Calculated properties

γ-InSe (R3m), interstitial lithium (Li_i); r²SCAN+rVV10; net atomic charge of Li from Bader analysis, defect charge state +1: 0.90 e
α-cristobalite SiO2(101) with 4.9 single Si-OH groups per nm², reaction O-Zr(NMe2)3* + OH → O-Zr(NMe2)2(NMeCH2)* + H2O (hydrogen abstraction by a radical; following O-H* + Zr(NMe2)4 → O-Zr(NMe2)3* + HNMe2; the grafted Zr is bonded to one O and one OH of the surface), periodic surface cell, 1.63 nm²; ωB97M-V//r²SCAN+rVV10 (remark: not checked against measurements; the starting surface has a lower form); energy of reaction between isolated reactants and isolated products: -1.26 eV; E(adsorbed products) − E(separated reactants), before desorption: -1.47 eV; ΔE_des of the gaseous product: 0.21 eV
amorphous In-Ga oxide (In:Ga = 1:1), In atom (bonded to 6 O at 2.12 to 2.31 Å), defect-free, quenched sample 8; HSE06 on r²SCAN geometries (remark: such values missed their lab check, which had only other elements; a learned potential made the glass); ¹¹⁵In quadrupolar coupling constant C_Q: -215 MHz
monoclinic HfO2 (P21/c), tantalum–tin defect pair (Ta_Hf–Sn_Hf), M_tot = 1 μ_B at q = 0, M_tot = 0 μ_B at q = -1; DFT-r2SCAN (remark: one charge is never the lowest (negative U); the host also self-traps holes; such barriers missed their lab check, and real ones can be far lower); classical hole trapping barrier from configuration-coordinate potential energy curves, defect charge -1 before capture: 1.45 eV; non-radiative hole-capture barrier by Marcus theory, starting from charge state -1: 1.32 eV